formula; symmetry; case; lab value; functional; remark; result
Li₂ZrBr₆; P-31m; -; -; rev-vdW-DF2; -; "hole mass (harmonic mean over directions) 0.914 m_e; shear modulus (Hill average) 9.72 GPa; Young's modulus (Hill average) 24.28 GPa; elastic constant C11 41.81 GPa; elastic constant C12 11.55 GPa"
orthorhombic LaInO₃; -; +2.4% biaxial strain in the (001) plane; -; DFT (PBEsol); doubtful; hole mass (harmonic mean over directions) 1.194 m_e
Al₇P₆Sb; Cm; -; -; r2SCAN meta-GGA; -; hole mass (harmonic mean over directions) 0.359 m_e
MoInO₄; P-3m1; -; -; HSE06 hybrid DFT; doubtful; hole mass (harmonic mean over directions) 3.586 m_e
GeH₃Cl; Cmc2₁; at 2 GPa; -; HSE06+D3; doubtful; hole mass (harmonic mean over directions) 1.131 m_e
SeF₆; Im-3m; at 6 GPa; -; r²SCAN+D3(BJ); doubtful; hole mass (harmonic mean over directions) 4.514 m_e
MgPbP₂; I-42d; +2.4% uniaxial strain along [001]; -; DFT-LDA; -; "hole mass (harmonic mean over directions) 0.114 m_e; median energy of the optical transitions 2.394 eV"
wurtzite ZnO; -; +2.4% biaxial strain in the (10-10) plane, other dimensions held; unstrained ZnO (P63mc): hole mass = 0.59 m_e (overall value); SCAN+rVV10; -; "hole mass (harmonic mean over directions) 0.539 m_e; energy relative to the unstrained cell 13.42 meV/atom; mean in-plane stress, positive in tension 7.285 GPa"